Computed values

According to r2SCAN, Ba4GdTc3O12 (space group C2/m) has a volume per atom of 14.9 Å3/atom.
According to r2SCAN, Zn2Au3Ba2 (space group Cmcm) has a volume per atom of 25.6 Å3/atom.
At the r2SCAN level, Cs3B3O4(OH)4·2H2O (space group Cmc21) shows a Bader volume averaged over Cs sites of 34.3 Å^3, a Bader volume averaged over H sites of 1.9 Å^3, a Bader volume averaged over B sites of 1.4 Å^3 and a Bader volume averaged over O sites of 16.2 Å^3.
At the r2SCAN level, Ba4Ga(CN2)N3 (space group P21/c) shows an electron effective mass in a direction tilted 10 degrees from the c axis of 1.4 m0, an electron effective mass me* along the b direction of 1.5 m0 and an electron effective mass m* along a direction tilted 10° from the reciprocal axis a* of 2.5 m0.
At the r2SCAN level, Mn6V5Ge (space group Cmmm) shows a Ge 4p electron count per atom (filled states) of 3.5 and a normalized first moment of the occupied Ge 4p projected density of states about EF of -4.03 eV.
According to r2SCAN+rVV10, BiAu2Ca2 (space group Cmmm) has an orbital-resolved DOS at EF for Ca 3d (eV⁻¹ per Ca atom) of 0.19, an orbital-resolved DOS at EF for Au 5d (eV⁻¹ per Au atom) of 0.030, an orbital-resolved DOS at EF for Bi 6s (eV⁻¹ per Bi atom) of 0.024 and an orbital-resolved DOS at EF for Bi 6p (eV⁻¹ per Bi atom) of 0.33.
At the r2SCAN level, Bi2ScO4Cl (space group P4/mmm) shows an electric field gradient (EFG) Vzz at bismuth nuclei of -30.3 ×10²¹ V/m², an asymmetry parameter η of the Bi EFG tensor of 0.00, an absolute value of the nuclear quadrupole coupling constant of bismuth of 310 MHz, a frequency of the uppermost Bi NQR line of 51.6 MHz, an electric field gradient (EFG) Vzz at scandium nuclei of 0.072 ×10²¹ V/m² and an asymmetry parameter η of the Sc EFG tensor of 0.00.
At the r2SCAN+U+rVV10 level, Mn3K2Cl8 (space group R-3m) shows a nearest-neighbour Mn–Cl distance of 2.53 Å and a nearest-neighbour K–Cl distance of 3.03 Å.
At the r2SCAN level, In2ScCa (space group P4/mmm) shows a mean Bader effective charge QB of Ca of 1.29 e, a mean Bader effective charge QB of Sc of 1.36 e and a mean Bader effective charge QB of In of -1.33 e.
At the r2SCAN level, Zn2YGe (space group P4/mmm) shows an imaginary part of the interband dielectric function at 3 eV of 10 and an imaginary part of the interband dielectric function at 5 eV of 5.7.
According to r2SCAN+rVV10, La4GeBiN (space group Cmcm) has a log-log slope of magnetic moment versus volume of 1.15 and a bulk modulus of 63.5 GPa.
According to r2SCAN, Zn2Ir2Co2TiZr (space group P-4m2) has a Bader volume averaged over Zr sites of 12.1 Å^3, a Bader volume averaged over Ti sites of 9.0 Å^3, a Bader volume averaged over Co sites of 13.2 Å^3, a Bader volume averaged over Ir sites of 21.3 Å^3 and a Bader volume averaged over Zn sites of 11.5 Å^3.